Computed values

Al16Si8Se7S (I-4) | r2SCANh | formation energy per atom -0.40 eV/atom
AgGe7Te16 (I-4) | r2SCAN+rVV10 | formation energy per atom 0.03 eV/atom